Formula & Symmetry & Method & DOS at the Fermi level [per eV per atom] \\
\hline
Ba$_3$La$_3$MgTe$_8$ & R-3m & r2SCAN+rVV10 & 0.27 \\
HfCoNiAl & F-43m & r²SCAN & 0.20 \\
PbUS$_3$ & Pnma & r2SCAN+rVV10 & 0.42 \\
Co5Ni2Pt & Pmmn & r²SCAN & 0.65 \\
NaSiP & Cmcm & r²SCAN & 0.049 \\
CrTi$_3$S$_6$ & P-31c & r²SCAN & 0.42 \\
V$_5$Zn$_2$C$_3$ & R-3m & r²SCAN & 0.48 \\
RaCo2N2 & I4/mcm & r²SCAN & 0.21 \\
Ca$_2$IrPtGe$_4$ & Amm2 & r²SCAN & 0.35 \\
Ta$_4$SiC$_2$P & P-6m2 & r²SCAN & 0.25 \\
La2MnFeSi4 & Amm2 & r²SCAN & 0.42 \\
Bi3NiMn2O9 & C2/c & r2SCAN+U & 0.071 \\
La$_6$PtBi$_2$ & P-62m & r2SCAN+rVV10 & 0.69 \\
Y$_2$Au$_6$Al & P-3m1 & r²SCAN & 0.37 \\
Mg$_2$Pd$_8$Sb & C2/m & r²SCAN & 0.36 \\
NiAuSn$_6$ & R-3 & r²SCAN & 0.43 \\
Y$_3$MgRu & Fmmm & r²SCAN & 0.93 \\
Cu$_3$Co$_3$Te$_8$ & R-3m & r²SCAN & 0.40 \\
KGaSnTe$_3$ & Cmcm & r2SCAN+rVV10 & 0.055 \\
Ca$_2$IrBiN & P4/mmm & r²SCAN & 0.46 \\
FeCoP$_2$ & P2$_1$/m & r²SCAN & 0.23 \\
PaCo$_2$SiC & Cmcm & r²SCAN & 0.61 \\
Hf$_2$Pd$_9$Te & P4/mmm & r²SCAN & 0.47 \\
AgTiTe$_3$ & P2$_1$/m & r2SCAN+rVV10 & 0.35 \\